DFT results

ωB97X-D3(BJ) run on MoO2Cl2 + AlH(CH3)2 → MoH(O)2Cl + Al(CH3)2Cl (gas-phase ligand exchange) finished: d(Mo-Cl) for the reacting bond of reactant 1 = 2.24 Å, Mayer bond order of the reacting Mo-Cl bond in the first reactant = 1.00, Hirshfeld charge of Mo in the first reactant = 0.89 e, r(Al-H) for the reacting bond of reactant 2 = 1.59 Å, BO_Mayer(Al–H) of the reacting bond in reactant 2 = 0.94, Hirshfeld charge at the Al center of the second reactant = 0.55 e
DD-PBE0 run on F_i defect in amorphous In-Ga oxide, cation ratio In:Ga = 2:1, mean over sites, Fermi level at the conduction band minimum, against ½F2 (remark: a learned potential made the glass; not checked against measurements) finished: defect formation energy, q = -1 = -3.13 eV
rev-vdW-DF2 run on CH3NC adsorbed on the Al/Ir-terminated IrAl(110) surface finished: closest C(ads)–Ir(surf) contact = 1.91 Å, longest carbon-nitrogen bond length in the adsorbate = 1.41 Å, C–H bond length in the adsorbate = 1.10 Å
ωB97M-V//r2SCAN+rVV10 run on Cl-terminated Si(001)-(2×1) with a subsurface Ge neighbour (one atom, just below the reaction site), reaction SiCl2(g) + Cl* → SiCl3* (insertion in a surface bond) at a surface Si atom, A = 2.36 nm² per surface cell (remark: not checked against measurements) finished: surface reaction barrier from the adsorbed reactant, E_act = 0.52 eV, ΔETS with reactants at infinite separation as reference = 0.21 eV, reverse barrier = 1.71 eV, Ea,overall (largest energy increase from any state to a later one) = 0.52 eV
detailed balance with unit sticking on rev-vdW-DF2 run on atomic Cl adsorbate/Ir(111) system (remark: this method missed its lab check on binding energies) finished: log10 of the rate constant for desorption in s⁻¹ at 200 °C = -19.5, log10 of the rate constant for desorption in s⁻¹ at 300 °C = -13.6, log10 of the rate constant for desorption in s⁻¹ at 400 °C = -9.4
HSE06 run on unsaturated bond on a Si atom bonded to three other Si atoms, close to the interface of HfSiO4 on Si(001), 0.7 Å into the Si from interface 1, the upper (001) face of Si against HfSiO4, Fermi level at the VBM of Si, against H2 molecules (remark: one site in one model; not checked against measurements) finished: E_f from the H-passivated site, q = +1 = 1.04 eV, E_f from the H-passivated site, q = 0 = 1.15 eV, E_f from the H-passivated site, q = -1 = 2.08 eV
PBE0-D3(BJ)//ωB97X-D3(BJ) run on the gas-phase ion-pair formation e⁻ + TiCl4(PMe3) → TiCl3(PMe3)⁺ + Cl⁻ + e⁻ (remark: not checked against measurements) finished: thermochemical onset at 0 K = 6.57 eV
r2SCAN on r2SCAN+rVV10 geometries run on hydroxylated (0001) surface of α-Al2O3 with a bridging OH density of 15.3 nm⁻², C atom (in C2H5S; bonded to 3 H and C) of the adsorbed product of the step OH* + EtSH → SEt* + H2O, 0.73 nm⁻² coverage (remark: the product may have lower forms) finished: atoms-in-molecules (AIM) charge on C in the ground state = 0.05 e, Bader charge on core-ionised C, counting the hole's positive charge = -1.08 e, Bader electron gain ΔN of the adsorbate in response to core ionization (overestimates the transferred charge) = 0.11
LDA run on (Zn, Ti) co-doped layered hexagonal AlN with 25% Zn and 25% Ti on the cation sites, layers held flat, zero external stress, random alloy modelled by one Al24Zn12Ti12N48 SQS (remark: not checked against measurements) finished: a-axis lattice constant = 3.347 Å, lattice constant c = 4.229 Å
scalar-relativistic PBE0 run on pair of neutral Te and Hg atoms in vacuum, lowest-energy electronic solution found, vs. two non-interacting atoms (remark: not checked against measurements) finished: energy relative to the separated atoms at R = 0.9 Å = 557.0 eV, energy relative to the separated atoms at R = 1 Å = 354.0 eV, energy relative to the separated atoms at R = 1.1 Å = 225.5 eV, energy relative to the separated atoms at R = 1.2 Å = 144.4 eV, energy relative to the separated atoms at R = 1.3 Å = 93.14 eV, energy relative to the separated atoms at R = 1.4 Å = 60.39 eV
ωB97M-V//ωB97X-D3(BJ) run on loss of NH2 from gas-phase GeCl2(NH2)2⁺ to form GeCl2(NH2)⁺ (remark: not checked against measurements) finished: 0 K dissociation energy = 1.77 eV
ωB97M-V//ωB97X-D3(BJ) run on gas-phase dissociative electron attachment e⁻ + Mo(NtBu)2Br → Mo(NtBu)Br + NtBu⁻ (remark: not checked against measurements) finished: thermochemical onset at 0 K = 4.03 eV
rev-vdW-DF2 run on OH-terminated α-cristobalite SiO2(101) with 4.9 single Si-OH groups per nm², band of the torsion of OH bonded to Hf (one mode per cell) at the reacting site before the step Hf-O-H* + SiH3(NiPr2) → Hf-O-SiH3* + HNiPr2 (earlier: HfCl4 binds at O-H and loses Cl as HCl, then H2O replaces the grafted group's Cl with OH, releasing HCl (three times)), in-plane cell area of 1.6 nm² (remark: not checked against measurements; less sure, as it couples to atoms that were held) finished: absolute IR intensity A per cell (E-field perpendicular to the surface) = 18 km/mol
rev-vdW-DF2//r2SCAN+rVV10 run on silicon (100) surface in the 2×1 reconstruction with one chlorine atom at each end of every dimer, etch step (*Si)2(*SiCl)SiCl + HCl(g) → (*Si)2SiCl2 + *SiHCl (HCl breaking the Si-Si dimer bond; biaxially strained by +2%), simulation cell of 1.23 nm² (remark: not checked against measurements) finished: energy of adsorption before reaction (negative = favourable) = -0.15 eV, E_rxn (product minus isolated reactants) = -0.29 eV
optB88-vdW//r2SCAN+rVV10 run on clean Mo(110), reaction Ru(EtCp)(dmpd) → Ru(EtCp)* + dmpd* (Ru(EtCp)(dmpd) = (2,4-dimethylpentadienyl)(ethylcyclopentadienyl)ruthenium), A = 1.12 nm² per cell (remark: r2SCAN+rVV10 missed its lab check on barriers; a higher saddle may lie on the way; crowded by its periodic images; the adsorbed molecule has a nearly broken bond) finished: ETS − EIS, with the adsorbed state as initial state (IS) = 0.97 eV
PW6B95-D3(BJ)//ωB97X-D3(BJ) run on reactant complex of the gas-phase oxidative addition RhCp + CH4 → RhH(CH3)Cp, triplet state (remark: not checked against measurements) finished: enthalpy minus the summed enthalpies of the isolated reactants, all at 298 K = -37.7 kJ/mol
a collision-limit estimate on PBE0-D3(BJ) run on gas-phase reaction SeH(NiPr2) → SeH + NiPr2 (remark: not checked against measurements) finished: log10 of an upper bound on the high-pressure rate constant in s⁻¹ at 200 °C = -2.2, log10 of an upper bound on the high-pressure rate constant in s⁻¹ at 300 °C = 1.3, log10 of an upper bound on the high-pressure rate constant in s⁻¹ at 400 °C = 3.8
r2SCAN+rVV10 run on Al,Nb-codoped polar orthorhombic HfO2 (Pca2₁) with 6.25% Al and 6.25% Nb on the cation sites, single-domain (001) epitaxial film at 0% in-plane biaxial strain, single Hf28Al2Nb2O64 SQS, 1 ∥ long axis, 3 ∥ polarization defined relative to the fluorite phase (remark: not checked against measurements) finished: effective d33 of a film clamped by its substrate, along the film normal = -3.77 pm/V
r2SCAN run on InGaZnO4 in the amorphous state, Zn atom (bonded to 3 O; to 4 O without the defect; 1.61 Å from the defect) at an O vacancy (charge 0; the missing O was bonded to 1 In and 3 Zn; nearest metals Zn at 1.6 Å, Zn at 1.8 Å, In at 1.9 Å, Zn at 2.5 Å and Ga at 3.3 Å) (remark: such values missed their lab check; a learned potential made the glass) finished: QCC C_Q for Zn-67 = 26.9 MHz, ηQ = 0.67
scalar-relativistic ωB97M-V run on pair of neutral Cs and Pb atoms in vacuum, lowest-energy electronic solution found, vs. two non-interacting atoms (remark: not checked against measurements) finished: energy relative to the separated atoms at R = 0.4 Å = 9431.7 eV, energy relative to the separated atoms at R = 0.45 Å = 6641.4 eV, energy relative to the separated atoms at R = 0.5 Å = 4837.7 eV, energy relative to the separated atoms at R = 0.6 Å = 2707.7 eV, energy relative to the separated atoms at R = 0.7 Å = 1583.7 eV, energy relative to the separated atoms at R = 0.8 Å = 976.8 eV
scalar-relativistic r2SCAN run on pair of neutral Se and Os atoms in vacuum, putative electronic ground state finished: HOMO eigenvalue at an interatomic distance of 0.8 Å = -4.60 eV, HOMO eigenvalue at an interatomic distance of 0.9 Å = -4.71 eV, HOMO eigenvalue at an interatomic distance of 1 Å = -4.60 eV, HOMO eigenvalue at an interatomic distance of 1.1 Å = -4.02 eV, HOMO eigenvalue at an interatomic distance of 1.2 Å = -4.81 eV, HOMO eigenvalue at an interatomic distance of 1.3 Å = -5.34 eV
rev-vdW-DF2 run on SiClF3 adsorbed on Si-terminated NbSi2(10-12) finished: F–Si bond length in the adsorbate = 1.58 Å, Si–Cl bond length in the adsorbate = 2.01 Å
HSE06 ΔSCF on r2SCAN geometries run on amorphous In-Ga-Zn oxide (In:Ga:Zn = 2:1:2), In atom (neighbours O at 2.05, 2.19, 2.21, 2.31 and 2.49 Å; H at 1.84 Å; nearest metal In at 2.94 Å; 1.84 Å from the defect) at an O vacancy holding one H (charge -1; as H on metal; the missing O was bonded to 2 In and 2 Zn; nearest metals In at 2.2 Å, In at 2.2 Å, Zn at 2.5 Å, Zn at 2.9 Å and Zn at 3.0 Å) (remark: not checked against measurements; a learned potential made the glass; it may ionize in a larger cell; metals trap two of the electrons, and in HSE06 such forms are almost never as stable as charge +1; includes a lasting rearrangement of the glass; without the cell's charged background, about 0.2 eV higher per unit of positive charge) finished: core-electron binding energy shift ΔCEBE of In 3d from the In mean in the defect-free film = -0.28 eV
RPA@r2SCAN on r2SCAN+rVV10 geometries run on Pbcn HfO2, epitaxially strained to the (001) plane of the polar phase at 0% biaxial strain, in its own lowest-energy orientation (remark: not checked against measurements) finished: relative energy with respect to the ferroelectric Pca2_1 film = 79.6 meV per formula unit
HSE06 run on wurtzite ZnO in P63mc, Si on Zn's site next to a vacancy of Zn, in the lowest form on its migration path (remark: a rival form or path lies close; not checked against measurements) finished: algebraically smallest eigenvalue of Pij, the elastic dipole tensor, in the 0 charge state (positive if the crystal expands) = -3.5 eV, intermediate eigenvalue of the elastic dipole tensor in charge state 0 (positive for lattice expansion) = -2.6 eV, highest principal component of the elastic dipole tensor, P_max (charge state 0, positive for expansion of the host) = 0.2 eV
LDA run on a 5-layer stack of BN in Ab Ca Ab Bc Cb stacking, sites lettered from the bottom, anions in capitals (remark: not checked against measurements) finished: V_2 − V_1 (mean electrostatic potential at each layer's atoms, layers numbered from the bottom) = -126.9 mV, V_3 − V_2 (mean electrostatic potential at each layer's atoms, layers numbered from the bottom) = 142.4 mV, V_4 − V_3 (mean electrostatic potential at each layer's atoms, layers numbered from the bottom) = 145.5 mV, V_5 − V_4 (mean electrostatic potential at each layer's atoms, layers numbered from the bottom) = -12.7 mV
r2SCAN + spin-orbit coupling run on SrCu2Ge2 in I4/mmm, r²SCAN geometry finished: average Fermi velocity = 8.99 ×10⁵ m/s
r2SCAN-D4//ωB97X-D3(BJ) run on gaseous SnF⁻, triplet, anion of: tin monofluoride (remark: the singlet is spin-contaminated, so the true gap is probably about twice this) finished: electronic energy of the singlet state with respect to the triplet state = 0.19 eV
HSE06 (partly with r2SCAN force constants) + T-matrix and Boltzmann transport run on rutile stannic oxide, nickel substituting for tin, defect charge q = 0, n_def = 1 × 10^20 cm^-3, orientation-averaged (remark: the same calculation in r2SCAN missed its lab check) finished: lattice thermal conductivity suppression (1 − κL/κL,0) at 300 K = 16 %, defect contribution to the thermal resistivity at 300 K = 4.1 m K/kW
r2SCAN run on Cu in Fm-3m, Ru-N pair (Ru on Cu's site and interstitial N), 108-site supercell (remark: not checked against measurements) finished: binding energy Eb in the most energetically favorable arrangement identified (positive values indicate attraction) = 0.615 eV
ωB97M-V//ωB97X-D3(BJ) run on electron-impact fragmentation of GeHBr3 gas into the cation GeBr3⁺ and the atomic anion H⁻ (remark: not checked against measurements) finished: thermochemical onset at 0 K = 10.49 eV
RPBE ΔSCF on r2SCAN+rVV10 geometries run on bare RuAl(110), Cl atom (bonded to Si, and to Ru of the surface) of intact adsorbed SiMe3Cl, coverage 1.00 per nm² (remark: not checked against measurements; at best metastable, as a reacted form is lower) finished: core-level Cl 2p3/2 binding-energy shift (relative to Cl bonded to Si in gaseous SiMe3Cl, after adding the adsorbate-free surface's work function) = -0.77 eV